First-principles data

trigonal NbWSe2Te2 in P3m1 was studied in vdW-DF, where its atomic volume equals 27 Å^3/atom.
Zr2TaSi2 in P4/mbm was studied in PBEsol, where its atomic volume equals 17 Å^3/atom.
Ti3Ru2PtFe3Al3 in Imm2 was studied in HSEsol, where its atomic volume equals 13 Å^3/atom.
Within SOGGA, orthorhombic Rh2IrCu3 intermetallic in Amm2 is found to have an atomic volume of 13 Å^3/atom.